First-principles data

| compound | symmetry | system | functional | defect electron-phonon coupling strength (Huang-Rhys S) | width of the acceptor-related luminescence band at room temperature [eV] |
|---|---|---|---|---|---|
| C2F4 | P2_1/c | boron atom occupying a carbon lattice site (BC) | the study of a defect (r2SCAN+rVV10, along one configuration coordinate) | 3.6 | 0.83 |
| Na6SrBr8 | Fm-3m | rubidium atom occupying a strontium lattice site (RbSr) | the study of a defect (r2SCAN+rVV10, along one configuration coordinate) | 107.2 | 0.68 |